1. monoclinic BiMnO<sub>3</sub> (space group C2/c): r2SCAN+U fit to orders, Monte Carlo Curie temperature by the fit to orders 271 K [expt.: Curie temperature 102 K (monoclinic perovskite)]
2. Cr<sub>2</sub>SeSI<sub>2</sub> (space group P2<sub>1</sub>/m): r2SCAN+rVV10 fit to orders, Monte Carlo (remark: from a model that lacks a coupling along its rows) Curie temperature by the fit to orders 234 K
3. V<sub>3</sub>O<sub>5</sub> (space group Cmcm): r2SCAN+U fit to orders, Monte Carlo Curie temperature by the fit to orders 169 K
4. MnNBr (space group Pmmn): r2SCAN+rVV10 fit to orders, Monte Carlo Curie temperature by the fit to orders 200 K